Simulation summary

The reaction O-[C3H9Si]* + HfI4 → O-HfI3* + [C3H9Si]I at a full inhibitor layer of (dimethylamino)trimethylsilane (bound by SiMe3(NMe2) + H* → SiC3H9* + C2H7N; 2.5 per nm²) on OH-terminated amorphous HfO<sub>2</sub> (6.7 OH nm⁻²) (1.19 nm² surface unit cell) was studied in r²SCAN+rVV10 (remark: one patch of a glass that a learned potential made), where its Bader partial charge on the reacting O atom in the transition-state structure equals -1.38 e, its Bader partial charge on the reacting Si atom in the transition-state structure equals 2.76 e, its Bader partial charge on the reacting Hf atom in the transition-state structure equals 2.20 e and its Bader partial charge on the reacting I atom in the transition-state structure equals -0.50 e.